Simulation summary

[r2SCAN meta-GGA] tetragonal potassium bifluoride (1 0 0), slab thickness = 14.0 Å: slab thickness between the outermost nuclei = 12.71 angstrom, separation of the closest pair of atoms = 1.066 angstrom
[DFT (PBEsol)] GeSiN2O (P1), Al substituting for Ge, 1 in 7 (remark: doubtful: it relaxed to a cell whose proportions differ from the given one's by over 8%): total spin magnetic moment of the cell = 1 μ_B, largest on-site spin moment = 0.134 μ_B
[PET-MAD-S 1.6 (machine-learned potential)] PdSe2 (palladium diselenide) (Pa-3): formation energy = -0.29 eV per atom
[DFT (PBE)] VNbC2 (R-3m), neutral vacancy on the C sublattice (v_{C}), 28 atoms/cell: DOS within ~0.4 eV of EF = 0.478 states/eV per atom
[r2SCAN meta-GGA] MoSi2C3 (0 1 0) (Imm2), slab thickness = 14.4 Å: DOS within ~0.2 eV of EF = 0.339 states/eV per atom
[DFT (PBE)] ordered Ga0.5Al0.5P0.75As0.25 (Pmm2): K0 = 76 GPa
[DFT (PBEsol)] Ta4CN (P-3m1), B substitutional on C (B_{C}), substitution level 1/4: DOS within ~0.4 eV of EF = 0.330 states/eV per atom
[RPBE] ordered HfS0.5SeTe0.5 (P3m1), neutral native Te interstitial (Te_{i}), 24-atom cell, chemical potentials of the pure elements (remark: doubtful: it includes the strain energy of another functional's geometry): E_form = 3.30 eV